First-principles data

We ran WC on Ge$_{3}$Se$_{2}$S$_{4}$ (P$\bar{1}$) (remark: doubtful) and found that its hole conductivity effective mass (directional harmonic mean) is 0.753 m_0.

When SbB$_{5}$N$_{6}$ (Cm) (constrained to the AlB$_{5}$N$_{6}$ lattice) is calculated with LAK, the hole conductivity effective mass (directional harmonic mean) is 0.759 m_0.

When Sc2InGaO6 (Cm) is calculated with GGA-PBEsol (remark: doubtful), the hole conductivity effective mass (directional harmonic mean) is 1.394 m_0.

When ZnCs4Cl6 (Im-3m, No. 229) is calculated with WC, the hole conductivity effective mass (directional harmonic mean) is 2.750 m_0.

When ZnSiN$_{2}$ (R3m) (under an applied pressure of 5 GPa) is calculated with GGA-PBEsol, the hole conductivity effective mass (directional harmonic mean) is 0.620 m_0.

We ran r²SCAN on V$_{2}$ZnO$_{6}$ (C2) and found that its hole conductivity effective mass (directional harmonic mean) is 2.479 m_0.

We ran AM05 on CaB$_{2}$SnO$_{6}$ (R$\bar{3}$) (under an applied pressure of 16 GPa) and found that its hole conductivity effective mass (directional harmonic mean) is 2.529 m_0.

We ran rev-vdW-DF2 on Pb$_{2}$Cs$_{2}$ClBr$_{5}$ (Fmm2) and found that its hole conductivity effective mass (directional harmonic mean) is 0.229 m_0.

When 4H-Si (P6$_{3}$/mmc) (+3% (11$\bar{2}$0) biaxial strain) is calculated with GGA-PBE, the hole conductivity effective mass (directional harmonic mean) is 0.259 m_0, the strain energy is 22.26 meV/atom and the direction-averaged in-plane stress σ$_{ip}$ (positive for tension) is 5.658 GPa. In the lab, unstrained Si (Fd-3m) shows a hole mass of 0.49 m_e (300 K).

We ran LDA on InB7N8 (Imm2) and found that its hole conductivity effective mass (directional harmonic mean) is 0.808 m_0.

We ran r²SCAN on ThLi$_{2}$N$_{2}$ (P$\bar{3}$) (under an applied pressure of 6 GPa) and found that its hole conductivity effective mass (directional harmonic mean) is 0.890 m_0.

When ZnPbTe$_{2}$ (P3m1) is calculated with PBE+D3, the hole conductivity effective mass (directional harmonic mean) is 0.446 m_0.

We ran LDA on Zn$_{4}$S$_{3}$Se (P3m1) and found that its hole conductivity effective mass (directional harmonic mean) is 0.356 m_0.

When ZrHfO$_{4}$ (Pc) (biaxially strained by -2.4% in the (001) plane, cell otherwise fixed) is calculated with GGA-PBEsol (remark: doubtful), the hole conductivity effective mass (directional harmonic mean) is 1.509 m_0.

We ran r²SCAN on Zn$_{5}$HgS$_{4}$Se$_{2}$ (Cm) (+1.5% (001) biaxial strain) and found that its hole conductivity effective mass (directional harmonic mean) is 0.436 m_0, its strain energy is 4.045 meV/atom and its direction-averaged in-plane stress σ$_{ip}$ (positive for tension) is 1.965 GPa.

We ran TPSS on BaCaTi2O6 (Amm2, #38) (remark: doubtful) and found that its hole conductivity effective mass (directional harmonic mean) is 1.307 m_0.

We ran GGA-PBEsol on Al$_{6}$P$_{4}$SbAs (Cm) (remark: doubtful) and found that its hole conductivity effective mass (directional harmonic mean) is 0.463 m_0.

When HfF$_{2}$I$_{2}$ (Cmmm) (under an applied pressure of 1 GPa) is calculated with LDA, the hole conductivity effective mass (directional harmonic mean) is 0.642 m_0.

When Al$_{3}$InO$_{6}$ (Cm) (+0.5% (001) biaxial strain) is calculated with PW91, the hole conductivity effective mass (directional harmonic mean) is 3.247 m_0.

We ran GGA-PBEsol on Zr$_{3}$Ge$_{3}$N$_{8}$ (R3) (biaxially strained by +2% in the (0001) plane, cell otherwise fixed) (remark: doubtful) and found that its hole conductivity effective mass (directional harmonic mean) is 1.999 m_0.

We ran GGA-PBE on Cd$_{4}$S$_{3}$Se (Pm) and found that its hole conductivity effective mass (directional harmonic mean) is 0.292 m_0.

We ran GGA-PBE on Zn$_{2}$Cd$_{3}$S$_{5}$ (R3m) (uniaxially strained by -2% along [11$\bar{2}$0]) and found that its hole conductivity effective mass (directional harmonic mean) is 0.378 m_0, its strain energy is 1.943 meV/atom and its σ$_{uniaxial}$ (tensile > 0) is -1.200 GPa.

We ran r²SCAN on Zr$_{2}$HfSiO$_{8}$ (Amm2) (constrained to the HfZr$_{2}$GeO$_{8}$ lattice) and found that its hole conductivity effective mass (directional harmonic mean) is 3.065 m_0.

When AgAlTe2 (I-42d) is calculated with rev-vdW-DF2, the hole conductivity effective mass (directional harmonic mean) is 0.241 m_0.

We ran mBJ on NbYBa$_{2}$O$_{6}$ (Fm$\bar{3}$m) (remark: doubtful) and found that its hole conductivity effective mass (directional harmonic mean) is 1.684 m_0.

When PdNa$_{2}$F$_{6}$ (Fm$\bar{3}$m) is calculated with GGA-PBEsol (remark: doubtful), the hole conductivity effective mass (directional harmonic mean) is 3.422 m_0.

When Nb$_{2}$Sr$_{2}$O$_{7}$ (Cmc2$_{1}$) is calculated with SCAN, the hole conductivity effective mass (directional harmonic mean) is 1.917 m_0.

We ran AM05 on M'-type TaLuO$_{4}$ (uniaxially strained by +0.5% along [010]) and found that its hole conductivity effective mass (directional harmonic mean) is 2.027 m_0.

We ran PBE+D3(BJ) on SnCdO$_{2}$ (Imma) (remark: doubtful) and found that its hole conductivity effective mass (directional harmonic mean) is 0.439 m_0.

We ran GGA-PBE on BaPbSn2O6 (P4/mmm) (remark: doubtful) and found that its hole conductivity effective mass (directional harmonic mean) is 1.486 m_0.

We ran r2SCAN+D3(BJ) on KCsTeCl$_{6}$ (F$\bar{4}$3m) (+4.5% (111) biaxial strain) and found that its hole conductivity effective mass (directional harmonic mean) is 2.540 m_0.

When NbTaK$_{2}$O$_{6}$ (P4/mmm) is calculated with WC (remark: doubtful), the hole conductivity effective mass (directional harmonic mean) is 1.828 m_0.